Calculated properties

r2SCAN predicts that Al3Ag4MgLa2 (space group P-4m2) has an average net Bader charge per La atom of 1.52 e, an average net Bader charge per Mg atom of 1.44 e, an average net Bader charge per Ag atom of -1.71 e and an average net Bader charge per Al atom of 0.79 e.
r2SCAN+rVV10 predicts that FeMnRb2Se4 (space group Fddd) has a largest on-site spin moment (sphere-integrated) of 3.46 μB.
r2SCAN predicts that Y6GeSe2S3 (space group C2/m) has an unscreened free-electron (Drude) plasma energy of 4.24 eV, a minimum Drude plasma frequency over polarization directions of 4.18 eV, an energy of the lowest-lying plasmon of 1.88 eV, a photon-energy span of the clear window above the plasmon of 0.00 eV, a solar absorptance αs (opaque) of 47 % and a visible light transmittance of a 10 nm film of 64 %.
r2SCAN gives Pt2W (space group Cmcm) a volume per atom of 15.2 Å3/atom.
r2SCAN gives Ge3O4 (space group Pbam) a me*[001] of 0.31 m₀, an electron m* (∥ b) of 2.5 m₀ and an electron m* (∥ a) of 3.1 m₀.
r2SCAN predicts that Sc6Se2S3 (space group C2/m) has a density of states at the Fermi level of 0.47 per eV per atom.
r2SCAN+rVV10 predicts that RbNaI2 (space group R-3m) has an EFG Vzz (Rb) of -2.04 ×10²¹ V/m², a quadrupole asymmetry parameter for rubidium of 0.00, an absolute value of the nuclear quadrupole coupling constant of rubidium of 6.58 MHz, a highest-frequency Rb NQR line of 3.29 MHz, an EFG Vzz (Na) of 0.153 ×10²¹ V/m² and a quadrupole asymmetry parameter for sodium of 0.00.
r2SCAN+U predicts that ZnVO(SeO3)2 (space group P21/c) has a mean atoms-in-molecules (AIM) basin volume for Zn of 10.4 Å^3, a mean atoms-in-molecules (AIM) basin volume for V of 7.3 Å^3, a mean atoms-in-molecules (AIM) basin volume for Se of 16.5 Å^3 and a mean atoms-in-molecules (AIM) basin volume for O of 14.8 Å^3.
r2SCAN gives LiNb3O8 (lithium triniobate) (space group Cm) a B/G of 2.53, a speed of longitudinal sound waves of 6.65 km/s, a transverse acoustic velocity of 3.38 km/s, an average elastic wave velocity vm of 3.79 km/s, a θ_Debye of 476 K and a minimum phonon thermal conductivity of 1.3 W/(m K).
r2SCAN predicts that Ni10HoSi2 (space group P4/nmm) has a compression modulus of 189 GPa.
r2SCAN gives IrRuMnNb (space group F-43m) a μ_0M_s of 0.95 T and a spin polarization ratio at the Fermi level of -24 %.
r2SCAN+rVV10 predicts that C9H10HoN3O9 (space group P-1) has a conduction-band mass along the layers of 15 m₀, an n-type DOS effective mass of 9.5 m₀, an effective density of states in the conduction band at 300 K of 7.4e+20 per cm³, a CB1–CB2 separation of 0.00 eV, an effective hole mass of 7.5 m₀ and an in-plane hole mass of 5.0 m₀.